Calculated properties

With PBEsol on rescaled r2SCAN geometries, we obtain for a free-standing [110] nanowire (d = 0.8 nm) of hafnium nitride (HfN) (Fm-3m) (Hf7N7 per period, 14 atoms in total) (remark: not checked against measurements) an excess energy with respect to bulk at 0 K of 0.996 eV atom⁻¹ and an excess energy normalized by the nominal surface area at 0 K of 2.82 J m⁻².
Calculations on amorphous indium zinc oxide (2:1 In:Zn) with one O replaced by F (at an O site with original In–O bond lengths of 2.05, 2.11 and 2.13 Å) with DD-PBE0 (remark: a learned potential made the glass; not checked against measurements; one site in one model; includes a lasting rearrangement of the glass) yield a Fermi level, counted upwards from the conduction band minimum, at which the ion takes two electrons and parts into a neutral O vacancy and a distant ion (charge +1) of 0.50 eV.
Calculations on Ti–O bond cleavage in Ti(OH)2F-OTi(OH)3 (a cluster model of TiO2) by H2O2 in aqueous solution with the reagent's O–O bond left intact (+3 explicit H₂O, c(etchant) = 1 mol/L, metal first coordinates the entering group, alternative to the most favorable path found) with PBE0-D3(BJ)/SMD//B3LYP-D4 (remark: this method missed its lab check; the metal has fewer neighbors than in many solids, so may react far more easily than its film; the metal may hold too few waters; ωB97M-V's barriers on metals are below measured ones; forms with a further bridge, which can be much lower, were left out) yield a ΔG‡ at 25 °C (maximum rise in G from the reactants or any prior minimum) of 52.6 kJ/mol.
Calculations on one impact of a neutral 75 eV Ar atom on Si(100)-(2×1) with Br-saturated dimers (1 Br on each dimer Si) (normal incidence (polar angle 0°), impact parameter 0.1 Å to the highest atom (Br), 0.10 Å to Br 2.1 Å above the top and 0.70 Å to Si at the top, slab temperature 0 K) with r2SCAN molecular dynamics (remark: one trajectory, not a mean) yield a distance of closest approach between the projectile and any Br atom of 1.24 Å, a distance of closest approach between the projectile and any Si atom of 3.29 Å, a maximum recoil energy of any Si target atom of 25.37 eV and a maximum recoil energy of any Br target atom of 54.19 eV.
With rev-vdW-DF2, we obtain for the band of the Ru-Ti stretch of Ti bonded to three Cl and Ru (mixed with the Ti-Cl stretch of Cl bonded to two Ru and Ti; one mode per cell) at the reacting site after the step TiCl4 → TiCl3* + Cl* on bare Ru(0001) (1.0 nm² cell) (remark: such values missed their lab check in r2SCAN+rVV10; the product may have lower forms) a harmonic vibrational wavenumber ν̃ of 311 cm-1.
Calculations on Hg_Si in 4H-SiC (4H polytype, charge 0, spin 1, on the hexagonal site of Si, about Cs symmetry, nucleus: C with 4 Si at 1.88 to 1.90 Å, 5.49 Å from the atom with the most spin, mean of 2 alike) with PBEsol on HSE06 geometries yield an isotropic ¹³C hyperfine coupling constant of 4.20 MHz, a ¹³C anisotropic hyperfine parameter b (A∥ = a + 2b) of 4.09 MHz and a spin density integrated over the atom's Voronoi cell of 0.075 electrons.
With r²SCAN, we obtain for Ge_Y–Ca_Y in cubic Y2O3 (most stable geometry for each charge state) (remark: its two charges lie on unlike sites or axes; not checked against measurements) a (+/0) donor level above the valence band of 0.26 eV, a rate of change with pressure of E_T − E_V for the (+1/0) level of -8 meV/GPa and a pressure coefficient of the (+1/0) transition level relative to the conduction band, as depth below the CBM of 35 meV/GPa.
Calculations on H at an interstitial site in amorphous Ga-Zn oxide (Ga:Zn = 5:1 at. ratio) (N = 174 atoms, sample 6, E_F − E_CBM = 0, with respect to ½H2) with r²SCAN (remark: a learned potential made the glass; the activation energy is too high, to judge by measurements) yield a ΔE_f(min) + ΔE_m(long-range) for charge state +1 of 0.77 eV.
Calculations on Cl on Si's site near Si on Ni's site in NiSi (Pnma) with r2SCAN + defect scattering theory (remark: not checked against measurements; another form has nearly the same energy) yield a Tr(Δρ_0)/(3c) (c → 0) of 40.9 μΩ cm per at.%, a dilute-limit defect resistivity per at.% for current along a of 36.3 μΩ cm per at.%, a specific residual resistivity along the b axis (dilute limit) of 35.6 μΩ cm per at.% and a Δρ_0,c per at.% in the dilute limit of 50.8 μΩ cm per at.%.
With r2SCAN+rVV10, we obtain for the band of the bend of OH bonded to Si (mixed with the Si-O stretch of OH bonded to Si; motion of the slab's own bonds; one mode per cell) at the reacting site before the step O-H* + Hf(OEt)4 → O-Hf(OEt)3* + EtOH on OH-terminated α-cristobalite SiO2(101) with 4.9 single Si-OH groups per nm² (supercell cross-section 1.6 nm²) (remark: not checked against measurements) an IR band intensity per simulation cell (electric field along the surface normal) of 2.2 km/mol.
With LAK on r2SCAN geometries, we obtain for an O atom (bonded to 1 Ga and 3 Zn; 2.83 Å from the defect) at interstitial H (charge +1; as a hydroxyl; nearest metals Zn at 2.2 Å, Zn at 2.4 Å, Ga at 2.4 Å, In at 2.7 Å and Zn at 2.8 Å) in amorphous In-Ga-Zn-O (In:Ga:Zn = 1:3:6) (remark: such values missed their lab check; a learned potential made the glass) a ¹⁷O quadrupole coupling C_Q (eQV_zz/h) of -2.62 MHz.
Calculations on interstitial Ag in Cu2O (Pn-3m) (in the growth that favours it most, with chemical potentials relative to the elements of 0 eV for Ag) with r2SCAN with HSE06 band edges (remark: a lower state may be missing; not checked against measurements) yield a ΔE_f(q = +1) with the Fermi energy at the VBM of 1.34 eV and a ΔH_f (E_F = E_VBM + E_g/2) of 2.35 eV.
With PBEsol, we obtain for P42/nmc tetragonal ZrO2 containing 6.25% yttrium and 3.12% molybdenum on the metal sites (cell and ions relaxed to zero stress, single Zr29Y2MoO64 SQS cell) (remark: not checked against measurements) a min(a_pc, b_pc, c_pc) of 5.083 Å, a b_pc (a_pc ≤ b_pc ≤ c_pc) of 5.108 Å and a long-axis lattice parameter of the pseudocubic cell of 5.160 Å.
With HSE06 ΔSCF on r2SCAN+rVV10 geometries, we obtain for a C atom (bonded to 3 F and C; one of 2 alike) of intact adsorbed hexafluoroacetylacetone (enol) on amorphous Al2O3 surface at a coverage of 7.2 F atoms per nm² (surface coverage 0.90 nm⁻²) (remark: its lab check passed, but had no case like this; one small patch, and a learned potential made the glass; the surface is metastable, as it has a lower form) a C 1s BE (vs. E_vac of the adsorbate-free surface, one-point calibration to experiment) of 299.33 eV.
Calculations on one N2 molecule on free-standing graphene with a six-atom pore (one ring) (chemisorbed) with rev-vdW-DF2 on r2SCAN+rVV10 geometries (remark: one such state, which may not be the lowest) yield a largest absolute site moment pointing against the main moment, in its PAW sphere of 0.52 μB and a largest local magnetic moment (magnitude, within the PAW sphere) of 0.52 μB.
With RPBE, we obtain for O-vacancy defect near the interface of an amorphous La2O3 film on amorphous SiO2 (0.3 Å into the amorphous SiO2 from interface 1, total charge 0, reaction: the O vacancy + H2 → 2 H on its cations) (remark: one path at one site in one model; the H2 is bound to the site; the start is hardly a minimum; not checked against measurements) a forward activation energy of 0.06 eV and a reaction energy of -0.70 eV.
Calculations on O on F's site next to O on F's site in CaF2 (Fm-3m) (in its lowest form at each charge) with HSE06 (remark: the supercell may bias an open shell's anisotropy; not checked against measurements) yield a formation energy relative to the unstrained crystal at -1.5% hydrostatic volume strain, charge +2, Fermi energy at the valence band edge of 122 meV, a formation energy relative to the unstrained crystal at +1.5% hydrostatic volume strain, charge +2, Fermi energy at the valence band edge of -122 meV, a ΔE_f at -2% biaxial strain in the (001) plane, lowest-energy defect orientation, q = +2, E_F = E_VBM of 342 meV, a ΔE_f at +2% biaxial strain in the (001) plane, lowest-energy defect orientation, q = +2, E_F = E_VBM of -47 meV, a change in defect formation energy at -1% strain under uniaxial stress along [110] for charge state +2, most favorable orientation, Fermi level at the VBM of 2 meV and a change in defect formation energy at +1% strain under uniaxial stress along [110] for charge state +2, most favorable orientation, Fermi level at the VBM of -47 meV.
Calculations on interstitial O near the Ge(001)/GeO2 interface (depth of 0.6 Å in amorphous GeO2 from interface 1, 2 Ge neighbor(s) in charge state 0, 2 Ge neighbor(s) in charge state -2) with HSE06 (remark: one site in one model; the defect moves or rebonds away from this site) yield a total spin magnetic moment (q = 0) of 0.00 μB, an O–Ge bond length, the shortest bond of the O atom, in charge state 0 of 1.743 Å and an IAO-based partial atomic charge on O at total charge 0 of -0.81 e.
With optB88-vdW//rev-vdW-DF2, we obtain for C6H6 adsorbed on Ru/Si-terminated CsCl-type RuSi(110) precovered with 14.4 Si per nm² (cell cross-section 0.97 nm^2) (remark: the same calculation in rev-vdW-DF2 missed its lab check on clean surfaces) an adsorption energy (negative values indicate binding) of -0.64 eV.
Calculations on H_i–Nb_Zr in monoclinic ZrO2 (P21/c) (charge -1, spin 1/2, about C1 symmetry, nucleus: Nb with 1 H at 1.77 Å and 7 O at 2.08 to 2.34 Å, part of the defect and with the most spin) with r2SCAN on HSE06 geometries yield a spin density integrated over the atom's Voronoi cell of 0.753 electrons.
With r²SCAN, we obtain for a Ga atom (with a share of the trapped electrons; neighbours O at 1.90, 1.92 and 1.97 Å; nearest metal Ga at 2.52 Å; 4.04 Å from the defect) at interstitial H (charge -1; as a hydroxyl; nearest metals Zn at 2.3 Å, Ga at 2.5 Å, Ga at 3.1 Å, Zn at 3.4 Å and Ga at 3.4 Å) in amorphous Ga-Zn-O with Ga:Zn = 2:1 (remark: a learned potential made the glass; metals trap two of the electrons) an excess s-electron population in the atomic sphere over that of the same atom in the absence of the defect of 0.12.
Calculations on the reaction Ta(N(CH3)2)5(NH)* + H* → Ta(N(CH3)2)4(NH)* + HN(CH3)2* on N-terminated ε-TaN(10-11) with optB88-vdW//rev-vdW-DF2 (remark: this method puts whole depositions too far uphill) yield a reaction energy with each species adsorbed separately of -1.80 eV.
With ωB97M-V/SMD//B3LYP-D4, we obtain for the aqueous cleavage of the Zn-O bond of Zn(OH)(H2O)2-OIn(OH)2(H2O) (a cluster model of an oxide of In, Ga, Zn or Sn, such as IGZO or ITO) by water (hydrolysis in pure H₂O, 3 explicit waters in addition to the reactants) (remark: this method missed its lab check; includes the metal's uptake of water; the metal may hold too few waters; forms with a further bridge, which can be much lower, were left out) a relative electronic energy of the Zn–O cleavage transition state (separated reactants as zero) of -41.3 kJ/mol and an electronic energy change from the isolated reactants to the product complex of -39.1 kJ/mol.
With r2SCAN ΔSCF on HSE06 geometries, we obtain for an O atom (bonded to 4 Al at 1.86 to 1.95 Å; 5.0 Å from the defect's centre; 5.2 Å into the amorphous Al2O3 from the interface) at an O vacancy (charge +2; 1.9 Å into the amorphous Al2O3 from the interface) in a stack of amorphous Al2O3 on bixbyite In2O3(001) (remark: atoms' shifts narrowly missed their lab check; one small model of the interface; includes a wider rearrangement of the stack; includes this model's interface dipole) a core-level O 1s binding-energy shift (relative to the mean line inside the bixbyite In2O3 without the defect) of 2.24 eV.